First-principles data

With HSE06 ΔSCF on r2SCAN+rVV10 geometries, we obtain for a surface O atom (bonded to H and Hf, and to Si of the adsorbate; 0.1 Å above the adsorbate-free surface's top heavy atom) beside intact adsorbed Si(OEt)4 on surface-hydroxylated m-HfO₂(1̄11) (2.3 OH_t and 2.3 OH_br per nm²) (adsorption density 0.76 nm⁻²) (remark: its lab check passed, but had no case like this) a binding energy E_b of the oxygen 1s level with respect to the vacuum level of the surface without adsorbates (calibrated to one measured line) of 537.18 eV and an O 1s binding energy shift relative to the substrate peak of 1.98 eV.

Calculations on an O atom (in Cl3H3HfO4Ta; bonded to Ta and Hf; accepting an H bond from O) of the adsorbed product of the step Ta-O-H* + HfCl4 → Ta-O-HfCl3* + HCl (earlier: TaCl5 binds at O-H and loses Cl as HCl, then H2O replaces the grafted group's Cl with OH, releasing HCl (four times)) on silanol-terminated SiO₂ (α-cristobalite, (101) face) with 4.9 single ≡Si–OH sites per nm² (adsorption density 0.61 nm⁻²) with HSE06 ΔSCF on r2SCAN+rVV10 geometries (remark: its lab check passed, but had no case like this; the product may have lower forms) yield a binding energy E_b of the oxygen 1s level with respect to the vacuum level of the surface without adsorbates (calibrated to one measured line) of 536.45 eV and an O 1s binding energy shift relative to the substrate peak of -1.50 eV.